PBEsol run on cubic Ba₂ZrTiO₆ [Fm-3m, #225], uniaxially strained by +1.5% along [110], zero transverse strain finished: theoretical minimum direct energy gap = 2.305 eV
PBEsol run on AgAu2 [I4/mmm] finished: volume = 17.0 Å3/atom